Calculated properties

Task: estimate the PBEsol result for the (110) surface of B2 CoFe in Pm-3m (12.1 Å film).
Answer: density of states N(E) averaged over approximately E_F ± 0.2 eV 0.693 states/eV per atom, spin polarization near the Fermi level -52.33 % and maximum atom-resolved spin moment 2.875 μ_B

Task: estimate the revPBE result for bcc K(111) (d_slab = 21.2 Å) (remark: doubtful: the k-mesh, or the interpolation on it, may be too coarse).
Answer: density of states N(E) averaged over approximately E_F ± 0.2 eV 0.693 states/eV per atom

Q: What does PBE give for Ga2AlBi3(100) in I-4m2 (d_slab = 6.7 Å)?
A: The density of states N(E) averaged over approximately E_F ± 0.2 eV is 0.184 states/eV per atom.

Q: What does PBEsol give for AuSn2(111) in Fm-3m (d_slab = 15.4 Å) (remark: doubtful)?
A: The density of states N(E) averaged over approximately E_F ± 0.2 eV is 0.547 states/eV per atom.

Task: estimate the PBE result for FeB-type ZrGe(100) (d_slab = 14.0 Å).
Answer: density of states N(E) averaged over approximately E_F ± 0.2 eV 0.518 states/eV per atom

Task: estimate the r2SCAN result for WMo4 in I4/m.
Answer: density of states N(E) averaged over approximately E_F ± 0.2 eV 0.521 states/eV per atom

Q: What does r2SCAN give for a (10-10)-oriented film of TaNb2N3 (~7 Å slab cut parallel to {11-20} of the hexagonal parent structure, with P occupying the outermost N sites)?
A: The density of states N(E) averaged over approximately E_F ± 0.2 eV is 0.592 states/eV per atom.

Task: estimate the PBE+D3(BJ) result for an isolated sheet of NbSe2 in P63/mmc (1 monolayer).
Answer: density of states N(E) averaged over approximately E_F ± 0.2 eV 0.886 states/eV per atom

Task: estimate the revPBE+D3(BJ) result for L12 NaPb3(111) (d_slab = 16.8 Å) (remark: doubtful).
Answer: density of states N(E) averaged over approximately E_F ± 0.2 eV 0.527 states/eV per atom

Q: What does r2SCAN give for Ir2B3(100) in C2/m (d_slab = 15.7 Å)?
A: The density of states N(E) averaged over approximately E_F ± 0.2 eV is 0.244 states/eV per atom.

Q: What does vdW-DF2 give for HfZr2N3 in P-3m1?
A: The density of states N(E) averaged over approximately E_F ± 0.2 eV is 0.318 states/eV per atom.

Q: What does r2SCAN give for In4Te3 in R-3m?
A: The density of states N(E) averaged over approximately E_F ± 0.2 eV is 0.448 states/eV per atom.

Q: What does LDA give for the (110) surface of MnFe in P4/mmm (5.1 Å film) (remark: doubtful)?
A: The density of states N(E) averaged over approximately E_F ± 0.2 eV is 2.308 states/eV per atom.

Q: What does r2SCAN give for 1T-Nb2CS2 in P-3m1?
A: The density of states N(E) averaged over approximately E_F ± 0.2 eV is 0.258 states/eV per atom.

Q: What does r2SCAN give for ordered Ta0.2Nb0.8Ru(100) in C2/m (d_slab = 19.9 Å)?
A: The density of states N(E) averaged over approximately E_F ± 0.2 eV is 0.623 states/eV per atom.

Q: What does r2SCAN give for VMoH in Cm?
A: The density of states N(E) averaged over approximately E_F ± 0.2 eV is 0.365 states/eV per atom and the ⟨v_F⟩ is 5.639 10⁵ m/s.